{"compound": "Si(001)-2x1:Cl", "system": "reaction Si2H6(g) + Cl* → SiH3* + SiH3Cl(g) (exchange with a surface group; the two bonds swap partners) at a surface Ge atom next to Ge, lateral cell area of 2.36 nm²", "method": "RPBE//r2SCAN+rVV10", "remark": "not checked against measurements", "E_ads before reaction (negative = bound) [eV]": 0.14, "reaction energy after desorption of the gaseous product, relative to the separated reactants [eV]": -0.48, "energy change from separated reactants to products still adsorbed on the surface [eV]": 0.70}
{"compound": "Si(111) capped by a monolayer of H, one on each topmost Si", "system": "etch step (*Si)GeCl3 + Cl2(g) → *SiCl + GeCl4(g) (Cl2 breaking the last Ge-Si back bond), A = 1.15 nm² per surface cell", "method": "ωB97M-V//r2SCAN+rVV10", "remark": "not checked against measurements", "E_ads before reaction (negative = bound) [eV]": -0.30, "ΔEr from isolated reactants to desorbed products [eV]": -2.54}